| Compound | Space group | Case | Theory | Remark | Quadrupole coupling eQVzz/h of ¹¹⁵In [MHz] |
|---|---|---|---|---|---|
| bixbyite In2O3 | Ia-3, no. 206 | point defect N(i), charge 0, spin 1/2, about C1 symmetry, nucleus: In with 5 O at 2.11 to 2.21 Å and 1 N at 2.40 Å, 2.4 Å from the atom with the most spin | PBEsol on HSE06 geometries | the sign means little, as η is near 1 | 99.5 |